Computed values

CaSe₃Sn₂ [#71] (+2.25% shear strain between [001] and [010]) was studied in r²SCAN+D3(BJ) (remark: doubtful: the cell may not be fully relaxed), where its theoretical VBM–CBM gap equals 0.65 eV.

Bi₂CdSe₂Te₂ [#5] was studied in LDA, where its theoretical VBM–CBM gap equals 0.15 eV.

Within LDA, kesterite-type Cu₂GeTe₄Zn (-2% uniaxial strain along [100]) is found to have a theoretical VBM–CBM gap of 0.00 eV.

Ge6SiO8 [F-43m] (on the lattice of Sn6SiO8) was studied in HSE06, where its theoretical VBM–CBM gap equals 3.84 eV.

Within HISS+SOC, AuCaSnZn₂ [#42] is found to have a theoretical VBM–CBM gap of 0.00 eV.

Within LDA, ordered Sc₀.₂₅Ga₀.₂₅Al₀.₅N [#99] (at 4 GPa) is found to have a theoretical VBM–CBM gap of 0.61 eV.

Within WC, ordered Zn₀.₅Hg₀.₅Se₀.₅Te₀.₅ [#8] is found to have a theoretical VBM–CBM gap of 0.00 eV.

Within LDA, Al₂S₃Y [#164] is found to have a theoretical VBM–CBM gap of 0.00 eV.